Calculations on Ni in solid solution in titanium nitride (TiN) [Fm-3m] (rich limits from the elemental reference phases or the onset of spontaneous vacancy formation, neglecting secondary compound phases) with optB86b-vdW on r2SCAN geometries (remark: the same calculation in r2SCAN missed its lab check; may not be converged with the cell's size; this route is in doubt) yield a Q (V_Ti mechanism, equilibrium, Ti-rich, from the most stable site) of 6.34 eV and a Q (V_Ti mechanism, equilibrium, N-rich, from the most stable site) of 2.39 eV.
With optB86b-vdW on r2SCAN geometries, we obtain for dissolved Ru in TiSi2 [Fddd] (rich limits set by the pure elements or spontaneous vacancies, ignoring other compounds) (remark: the same calculation in r2SCAN missed its lab check; this route is in doubt) a Q (V_Ti mechanism, equilibrium, Ti-rich, from the most stable site) of 7.70 eV and a Q (V_Ti mechanism, equilibrium, Si-rich, from the most stable site) of 6.05 eV.
With optB86b-vdW on r2SCAN geometries, we obtain for Ag in solid solution in dititanium nitride (Ti<sub>2</sub>N) [P4<sub>2</sub>/mnm] (rich limits from the elemental reference phases or the onset of spontaneous vacancy formation, neglecting secondary compound phases) (remark: the same calculation in r2SCAN missed its lab check; this route is in doubt) a Q (V_Ti mechanism, equilibrium, Ti-rich, from the most stable site) of 5.57 eV and a Q (V_Ti mechanism, equilibrium, N-rich, from the most stable site) of 3.39 eV.
With PBEsol on r2SCAN geometries, we obtain for dissolved Sn in Ti5Si3 [P63/mcm] (rich limits set by the pure elements or spontaneous vacancies, ignoring other compounds) (remark: the same calculation in r2SCAN missed its lab check; this route is in doubt) a Q (V_Ti mechanism, equilibrium, Ti-rich, from the most stable site) of 7.94 eV and a Q (V_Ti mechanism, equilibrium, Si-rich, from the most stable site) of 3.91 eV.
Calculations on Ag in solid solution in titanium diboride (TiB<sub>2</sub>) [P6/mmm] (rich limits from the elemental reference phases or the onset of spontaneous vacancy formation, neglecting secondary compound phases) with PBEsol on r2SCAN geometries (remark: the same calculation in r2SCAN missed its lab check; may not be converged with the cell's size; this route is in doubt) yield a Q (V_Ti mechanism, equilibrium, Ti-rich, from the most stable site) of 12.01 eV and a Q (V_Ti mechanism, equilibrium, B-rich, from the most stable site) of 7.39 eV.